First-principles data

[DFT (PBE)] VTi3C2N2 (R3m, rhombohedral): density of states within about 0.2 eV of the Fermi level = 0.403 states/eV per atom
[MACE-MPA-0 (machine-learned potential)] delafossite InAgO2 (R-3m, rhombohedral): elastic constant C44 = 16.68 GPa, Poisson's ratio (Hill average) = 0.348